1. the aqueous equilibrium [ZnI(H2O)5]⁺ + I⁻ ⇌ [ZnI2(H2O)2] + 3 H2O: PBE0-D3(BJ)/SMD//B3LYP-D4 with no outer waters (remark: the same calculation in ωB97M-V/SMD missed its lab check; the method's mean absolute error on like measurements is 10.0 log units) log10 of the stability constant at 25 °C 8.4
2. bare (111)-oriented gold surface, ordered monolayer of the carboxylic acid C12H25NO2 (R-COOH → RCOO* + ½ H2, R = 11-aminoundecyl), 5.49 molecules/nm², 2 per cell: optB88-vdW on rev-vdW-DF2 geometries (remark: not checked against measurements; noisy by about 0.05 eV; without the herringbone reconstruction) substrate work function before coating 5.49 eV
3. polar o-phase (Pca21) Hf$_{0.5}$Zr$_{0.5}$O$_2$(001) with TaC(110) top and bottom contacts shorted together, d = 8 cation planes, ordered cation sublattice, B1-phase TaC strained to be commensurate with the film, one domain, abrupt junctions, P referred to the cubic fluorite parent phase: HSE06 band edges on the r2SCAN+rVV10 line-up (remark: this method missed its lab check) conduction-band offset from the electrode Fermi level (P away from the interface) 2.41 eV, conduction-band offset from the electrode Fermi level (P toward the interface) 1.20 eV, p-type SBH (polarization away from the interface) 3.32 eV, hole barrier Φ$_h$ at the interface with positive bound polarization charge 4.53 eV
4. SnZn$_2$O$_4$ (P4$_1$22), arsenic substitutional on tin: r2SCAN with HSE06 band edges (remark: a further charge may be stable; this method missed its lab check) most positive stable charge state 1 e, lowest stable charge state 0.00 e
5. (0001) surface of β-Si$_3$N$_4$ bearing 6.0 NH$_2$ and 6.0 NH per nm², with 4.0 NH$_2$ per nm² replaced by Cl, one impact of a neutral 25 eV Ar atom, incident along the surface normal, on a trajectory passing 1.45 Å from the Cl atom 0.3 Å above the top and 1.65 Å from the H atom 0.8 Å below the top, substrate at 0 K: r2SCAN molecular dynamics (remark: not checked against measurements; one trajectory, not a mean) outgoing kinetic energy of the scattered argon projectile 2.12 eV, ratio of outgoing to incoming kinetic energy for scattered argon 8.5 %, polar emission angle of reflected argon, measured from the target normal 17 deg, angle between the incoming and outgoing velocity vectors of the reflected argon 163 deg
6. a Ge dangling bond (backed by two Ge and one Si) near the interface of SiO2 on relaxed Si0.25Ge0.75(001), 0.5 Å into the Si0.25Ge0.75 from interface 2, total charge 0, reaction: Ge-H + H′2 → Ge-H′ + HH′: HSE06 + transition-state theory with a kT/h prefactor (remark: one path at one site in one model; this method missed its lab check) base-10 logarithm of the zero-point-corrected forward rate in s⁻¹ at 125 °C -24.1, base-10 logarithm of the zero-point-corrected forward rate in s⁻¹ at 400 °C -8.7, log10 of the backward rate constant in s⁻¹, including ZPE correction, at 125 °C -14.4, log10 of the backward rate constant in s⁻¹, including ZPE correction, at 400 °C -3.0
7. elementary step Mo(PF$_3$)$_2$* → Mo(PF$_3$)* + PF$_3$* on the Mo/N termination of β-Mo$_2$N(001): optB88-vdW//rev-vdW-DF2 (remark: the same calculation in rev-vdW-DF2 missed its lab check; the barrier may be far too high, as the path may not begin at the reactant's lowest pose; no saddle, as the path falls straight to the products) E$_a$ along the proposed path (from the adsorbed reactant) 0.78 eV
8. amorphous ternary oxide containing gallium and zinc in a mole ratio of 1 to 5, O atom (bonded to 1 Ga and 3 Zn; 3.13 Å from the defect) at an O vacancy (charge +2; the missing O was bonded to 4 Zn; nearest metals Zn at 1.9 Å, Zn at 2.0 Å, Zn at 2.3 Å, Zn at 2.4 Å and Ga at 2.9 Å): r2SCAN meta-GGA (remark: such values missed their lab check; a learned potential made the glass) ¹⁷O C_Q -2.14 MHz, asymmetry η$_Q$ of the quadrupole coupling tensor 0.81